amorphous InGaZnO4 of low density (5.53 g/cm³), In atom (bonded to 5 O; 3.96 Å from the defect) at an O vacancy (charge +2; the missing O was bonded to 1 Ga and 2 Zn; nearest metals Zn at 2.2 Å, Ga at 2.3 Å, Zn at 2.5 Å, Zn at 3.1 Å and Ga at 3.7 Å)
functional: r²SCAN
remark: not checked against measurements; a learned potential made the glass; without the cell's charged background, about 0.2 eV higher per unit of positive charge; with the core hole its sign may differ
initial-state In 1s binding-energy shift (relative to its element's mean in the defect-free film): 0.36 eV
initial-state In 1s binding-energy shift (relative to the same atom without the defect): 0.46 eV